| crystal | space group | case | theory | result |
|---|---|---|---|---|
| Na3SeO4H | P-43m | - | r2SCAN | lowest optical phonon at the zone centre (negative if imaginary) 130.4 cm⁻¹; mean electronic relative permittivity 2.713; long-wavelength refractive index (mean over directions) 1.647; birefringence (extraordinary less ordinary index) 0.000 |
| MgZn₂In₂Se₆ | P1 | (100)-plane biaxial strain: +2% | r2SCAN | lowest optical phonon at the zone centre (negative if imaginary) 47.20 cm⁻¹ |
| BaPtSeO₆ | P312 | in the unit cell of BaPtTeO₆ | r2SCAN | lowest optical phonon at the zone centre (negative if imaginary) 79.46 cm⁻¹; mean electronic relative permittivity 4.437; long-wavelength refractive index (mean over directions) 2.107; birefringence (extraordinary less ordinary index) -0.479 |
| LaCuO | P4/nmm | on the lattice of LaAuO | PBEsol | lowest optical phonon at the zone centre (negative if imaginary) -60.92 cm⁻¹ |
| Ru2Al3 | I4/mmm | -4.5% biaxial strain in the (110) plane, other dimensions held | r2SCAN | lowest optical phonon at the zone centre (negative if imaginary) 154.2 cm⁻¹ |
| HfRu₂Ga | P4/mmm | - | PBEsol | lowest optical phonon at the zone centre (negative if imaginary) 109.5 cm⁻¹; resistivity from phonons at 300 K (in the basal plane) 14.30 μΩ cm; resistivity from phonons at 300 K (along c) 8.453 μΩ cm; electron-phonon coupling constant λ 0.269; electrons' mean free path at 300 K 10.30 nm |
| ordered Ge₀.₇₅Si₀.₂₅ | Pmma | (010)-plane biaxial strain: +3%, cell clamped out of plane | r2SCAN | lowest optical phonon at the zone centre (negative if imaginary) 75.28 cm⁻¹ |
| Li₂LaAlO₄ | I-42m | (110)-plane biaxial strain: +2.4%, cell clamped out of plane | r²SCAN+D3(BJ) | lowest optical phonon at the zone centre (negative if imaginary) 157.5 cm⁻¹; mean electronic relative permittivity 3.529; long-wavelength refractive index (mean over directions) 1.879 |